DFT results

crystal  case  functional  remark  result
Y-doped layered hexagonal AlN (8.33% of cation sites, layers held flat)  clamped to the wurtzite phase's (0001) plane at 0% biaxial strain, one quasi-random Al44Y4N48 cell  r²SCAN+rVV10  not checked against measurements  a-axis length 3.166 angstrom; c 4.520 angstrom
layered hexagonal GaN alloyed with Zn and Si (8.33% and 8.33% of the cation sublattice, respectively), flat layers imposed  clamped to the wurtzite phase's (0001) plane at 0% biaxial strain, one quasi-random Ga40Zn4Si4N48 cell  DFT-LDA  not checked against measurements  a-axis length 3.138 angstrom; c 4.952 angstrom
layered hexagonal GaN alloyed with Zn and Sn (12.5% and 12.5% of the cation sublattice, respectively), flat layers imposed  stress-free, one quasi-random Ga36Zn6Sn6N48 cell  DFT (PBEsol)  not checked against measurements  a-axis length 3.355 angstrom; c 4.800 angstrom
layered hexagonal Al₀.₇₅Sc₀.₂₅N (layers constrained to be planar) co-doped with 8.33% Ti on the cation sublattice and 8.33% C on the anion sublattice  stress-free, one quasi-random Al32Sc12Ti4C4N44 cell  r2SCAN meta-GGA  not checked against measurements  a-axis length 3.421 angstrom; c 4.294 angstrom
Zn₀.₆₇Mg₀.₃₃O in the layered hexagonal phase constrained to stay flat, with S replacing 8.33% of the anions  stress-free, one quasi-random Zn32Mg16O44S4 cell  DFT (PBEsol)  not checked against measurements  a-axis length 3.477 angstrom; c 4.518 angstrom
RP-phase Sr₄Ti₃O₁₀ with 4 Ba_Sr per 2 f.u.  lowest arrangement found, stress-free, space group Fmm2, the ideal Ruddlesden-Popper cell's axes a ≤ b  DFT (PBEsol)  not checked against measurements  unit-cell dimension a 3.946 angstrom; b-axis lattice constant 3.946 angstrom; lattice constant c 28.289 angstrom; formula-unit volume 220.29 Å³; mean octahedron–anion–octahedron bond angle 177.1 degrees
perovskite cell of 8 CaTiO₃ units with co-substitution of 1 Ca by La and 1 Ti by Sc  one quasi-random cell, stress-free, space group P1, pseudocubic axes a ≤ b ≤ c  DFT (PBEsol)  not checked against measurements  unit-cell dimension a 3.827 angstrom; b-axis lattice constant 3.841 angstrom; lattice constant c 3.844 angstrom; formula-unit volume 56.50 Å³
layered hexagonal AlN alloyed with Mg and W (25% and 8.33% of the cation sublattice, respectively), flat layers imposed  stress-free, one quasi-random Al32Mg12W4N48 cell  r2SCAN meta-GGA  not checked against measurements  a-axis length 3.399 angstrom; c 4.211 angstrom
wurtzite ZnO co-doped with Na (16.7% of cation sites) and Y (16.7% of cation sites)  stress-free, one quasi-random Zn32Na8Y8O48 cell  DFT (PBEsol)  not checked against measurements  a-axis length 3.394 angstrom; c 5.171 angstrom
Sr-substituted polar orthorhombic Hf₀.₅Zr₀.₅O₂ with Sr on 3.12% of cation sites, having compensating vacancies on 1.56% and uncompensated vacancies on 1.56% of its O sites  stress-free, one quasi-random Zr16Hf15SrO62 cell  DFT (PBEsol)  not checked against measurements  a-axis length 5.233 angstrom; b lattice parameter 5.047 angstrom; c 5.083 angstrom
Na-substituted perovskite KTaO₃ (4 Na on K sites per 8 formula units)  one quasi-random cell, stress-free, space group Pmmm, pseudocubic axes a ≤ b ≤ c  DFT (PBEsol)  not checked against measurements; functionals give different space groups  unit-cell dimension a 3.962 angstrom; b-axis lattice constant 3.964 angstrom; lattice constant c 3.965 angstrom; formula-unit volume 62.28 Å³; mean octahedron–anion–octahedron bond angle 174.7 degrees
cell of 16 MgO formula units in the NaCl structure with 8 Cd substituting for Mg  one quasi-random cell, stress-free, space group P1, pseudocubic axes a ≤ b ≤ c  DFT (PBEsol)  not checked against measurements  unit-cell dimension a 4.485 angstrom; b-axis lattice constant 4.485 angstrom; lattice constant c 4.487 angstrom; formula-unit volume 22.57 Å³; max(abs(α − 90°), abs(β − 90°), abs(γ − 90°)) 0.4 degrees